First-principles data

In_Hf near the a-HfO₂/a-In₃GaZn₂O₈ interface, 2.1 Å into the amorphous HfO2 from interface 2, at a site bonded to 7 O / TASK (remark: one site in one model; the glass itself may hold the carrier; involves a charge at which the stack's own anions bond to each other; the same calculation in HSE06 missed its lab check) / ε(+1/-1) − E_VBM, a-In₃GaZn₂O₈: 0.23 eV
interstitial O near the interface of amorphous Al2O3 on amorphous In3GaZn2O8, 2.7 Å into the amorphous In3GaZn2O8 from interface 1, bonded to 1 In + 1 O + 1 Zn at charge +1, bonded to 2 Ga + 1 In at charge -2 / HSE (remark: one site in one model; a metastable level; the glass itself may hold the carrier; not converged with the cell's size; this method missed its lab check) / ε(-1/-2) − E_VBM, a-In₃GaZn₂O₈: 0.95 eV / (-1/-2) charge transition level below the CBM of amorphous In₃GaZn₂O₈: 1.31 eV / ε(-1/-2) − E_VBM, a-Al₂O₃: 0.79 eV / (-1/-2) charge transition level below the CBM of amorphous Al₂O₃: 4.65 eV